{"formula": "SrCa3Hf4Sb8", "sg": "R-3m", "case": "at 6 GPa", "xc": "HSE06", "DOS within ~0.4 eV of EF [states/eV per atom]": 0.165}
{"formula": "monoclinic AlIn₅P₆", "sg": "C2/m, no. 12", "xc": "r²SCAN", "remark": "doubtful: this method may have relaxed the cell to another structure than the given one", "DOS within ~0.4 eV of EF [states/eV per atom]": 0.298}
{"formula": "rhombohedral Pd₄BaO₈", "sg": "R3̄m, no. 166", "xc": "AM05", "DOS within ~0.4 eV of EF [states/eV per atom]": 0.835}
{"formula": "Mo2V2STe7", "sg": "P3m1", "case": "+1% uniaxial strain along [0001], other dimensions held", "xc": "r2SCAN+D3(BJ)", "DOS within ~0.4 eV of EF [states/eV per atom]": 0.320, "degree of spin polarisation around EF [%]": 19.99, "largest local spin magnetic moment μ_spin [μ_B]": 1.197}